Computed values

[DFT-r2SCAN] monoclinic Cd₂Ta₃O₈ (C2/m), using the Mg₂Ta₃O₈ cell parameters: ⟨d_NN⟩ = 2.005 Å, mean distance between the cadmium site and the 6 closest atoms = 2.235 Å
[r²SCAN+rVV10] tetragonal YFe₂Ge₂ (I4/mmm): magnetic moment per atom = 1.05 μ_B/atom
[MACE-MPA-0 (machine-learned potential)] NbZrW2C4 (P-1): volume per atom = 11.2 Å³ per atom
[BEEF-vdW] CuAgHgSnTe4 (I-4), +2.25% biaxial strain in the (001) plane: strain energy per atom = 6.078 meV atom⁻¹, average in-plane stress (tensile positive) = 1.279 GPa
[DFT-r2SCAN] CsKO2 (C2/c): volume per atom = 22.9 Å³ per atom
[rev-vdW-DF2] orthorhombic Ga₂O₃ (Pnma), ε_[100] = +2.25%, uniaxial: theoretical E_g^dir = 1.502 eV; vs experiment: unstrained Ga2O3 (β, C2/m): smallest direct gap = 4.9 eV (ARPES)
[DFT-PBEsol] Ba2CoPtN (P4/mmm) (remark: not the ground state; doubtful): formation energy from the elements = -0.52 eV per atom
[HLE17] tetragonal ordered Mg₀.₂₅Zn₀.₇₅Pt (I4/mmm): theoretical band gap = 0.00 eV
[DFT-r2SCAN] trigonal ZrPd₂O₆ (P3̄1m): Debye temperature from elastic constants = 559.9 K
[rSCAN] tetragonal RbBiV₂O₆ (I4̄2m): theoretical band gap = 0.00 eV
[DFT-PBEsol] trigonal CsHgTlCl₆ (P312), ε_[112̄0] = +3%, uniaxial (remark: doubtful): reciprocal of the direction-averaged inverse hole effective mass = 8.191 m_0
[DFT-PBEsol] rhombohedral HfZn₃Ga₃ (R3̄m), -1.5% (0001) biaxial strain: volume per atom = 17.0 Å³ per atom